First-principles data

LAK on r2SCAN geometries gives GaAs (F-43m) with Pb on 1.56% of the Ga sites (3.4×10²⁰ cm⁻³) (periodic array of neutral dopants, at the undoped r2SCAN lattice, no spin-orbit coupling) (remark: not checked against measurements; its carriers are neither clearly free nor bound) a computed mean energy of the majority-spin Pb s level in the gap above the valence band edge of 1.28 eV, a computed lower edge of the majority-spin Pb s in-gap level relative to the valence band maximum of 1.17 eV, a computed top of the majority-spin Pb s level in the gap above the valence band edge of 1.35 eV, an occupation of the in-gap Pb s level in the majority-spin channel of 94 % and a fraction of the majority-spin Pb s in-gap state localized on Pb of 27 %.